Compound & Space group & System & Theory & Remark & Surface energy per unit area [J m⁻²] & measured \\
\hline
layered hexagonal AlN & - & (10-10) slab, 8.6 Å film & MS2 & doubtful: it includes the strain energy of another functional's geometry & 2.03 & - \\
La3SiI5 & P-1 & (0 0 1) slab, 9.1 Å film & DFT (PBEsol) & - & 0.10 & - \\
IrTiO4 & Cmmm & (0 1 0) slab, 12.9 Å film & DFT (PBEsol) & - & 0.96 & - \\
Ni3Fe2Mn & P2/m & (0 0 1) slab, 12.2 Å film & MEAM (force field) & - & 1.89 & - \\
WSiGe & Pmmn & (0 1 0) slab, 8.1 Å film & r2SCAN meta-GGA & - & 2.02 & - \\
SnMn3 & P6_3/mmc & (0001) slab, 4.3 Å film & PET-OMat-S (machine-learned potential) & - & 1.20 & - \\
Ti3CN2 & I4/mmm & (0 0 1) slab, 6.4 Å film & r2SCAN meta-GGA & - & 1.35 & - \\
Cu2Sb-type MnAlGe & P4/nmm & (100) surface, 5.8 Å film & vdW-DF2 & doubtful: it includes the strain energy of another functional's geometry & 1.00 & - \\
NiPdSi2 & Pmn2_1 & (1 0 0) slab, 6.8 Å film & DFT (PBE) & doubtful: it includes the strain energy of another functional's geometry & 1.68 & - \\
Rb4HCl3 & P4/mmm & (1 1 0) slab, 12.9 Å film & DFT (PBEsol) & - & 0.10 & - \\
Co & Fm-3m & (111) surface, 6.1 Å film & MEAM (force field) & - & 1.92 & Co (Fm-3m): mean surface energy 2.282 J/m² (high temperature, near melting point) \\
SnZnNiFe & P4mm & (1 1 0) slab, 4.3 Å film & MACE-MPA-0 (machine-learned potential) & - & 0.62 & - \\
Cd & Fm-3m & (1 1 1) slab, 7.6 Å film & DFT (PBE) & doubtful: it includes the strain energy of another functional's geometry & 0.23 & Cd (phase not stated): mean surface energy 0.67 J/m² (573 K) \\
ordered Sn0.5Ge1.5Pb & I-4m2 & (1 0 0) slab, 9.0 Å film & DFT-LDA & doubtful: it includes the strain energy of another functional's geometry & 0.76 & - \\
Al6As5P & P31m & (10-10) slab, 12.0 Å film & SCAN & doubtful: it includes the strain energy of another functional's geometry & 0.81 & - \\
Co2FeMn & P4mm & (1 1 0) slab, 5.1 Å film & MEAM (force field) & - & 2.04 & - \\
SnGeO4 & P21/c & (001) surface, 9.8 Å film & SevenNet-0 (machine-learned potential) & - & 1.08 & - \\
Fe2Mn & P-3m1 & (0001) slab, 4.8 Å film & PET-OMat-S (machine-learned potential) & - & 2.77 & - \\
AlGaInP3 & Cm & (0 1 0) slab, 8.0 Å film & MS2 & doubtful: it includes the strain energy of another functional's geometry & 0.84 & - \\
cubic TiC & - & (0 0 1) slab, 10.7 Å film & r2SCAN meta-GGA & - & 1.80 & TiC (Fm-3m): mean surface energy 1.19 J/m² (polycrystal) \\
Au2Ti & I4/mmm & (0 0 1) slab, 16.9 Å film & WC & doubtful: it includes the strain energy of another functional's geometry & 1.93 & - \\
ordered In0.75Ga0.25N & R3m & (11-20) slab, 8.6 Å film & DFT (PBEsol) & - & 1.39 & - \\
ordered InP0.5Sb0.5 & R3m & (11-20) slab, 6.7 Å film & RPBE & doubtful: it includes the strain energy of another functional's geometry & 0.33 & - \\
ordered BaSi1.5Ge0.5 & Imm2 & (0 1 0) slab, 4.7 Å film & PET-OMAD-S (machine-learned potential) & - & 0.64 & - \\
AlIn2P2As & P3m1 & (11-20) slab, 8.3 Å film & PET-OMAD-S (machine-learned potential) & - & 0.65 & - \\
HfTiO4 & P21212 & (010) surface, 10.1 Å film & TPSS & doubtful: it includes the strain energy of another functional's geometry & 1.26 & - \\
GeSe2 & Fdd2 & (1 0 0) slab, 12.8 Å film & DFT (PBE) & - & 0.25 & - \\
ordered NiGe0.5Si0.5 & P2_1/m & (0 1 0) slab, 3.4 Å film & DFT (PBEsol) & doubtful: it includes the strain energy of another functional's geometry & 1.57 & - \\
B2 AlRu & - & (1 1 0) slab, 4.2 Å film & DFT (PBE) & - & 2.37 & - \\
NbTa2C3 & I4/mmm & (0 0 1) slab, 13.3 Å film & DFT (PBE) & doubtful: it includes the strain energy of another functional's geometry & 1.36 & - \\
Ni3Si & Pm-3m & (111) surface, 6.0 Å film & PET-OMat-S (machine-learned potential) & - & 1.86 & - \\
Ga2AlAs3 & I-4m2 & (100) surface, 4.1 Å film & PET-MAD-S 1.6 (machine-learned potential) & - & 0.60 & - \\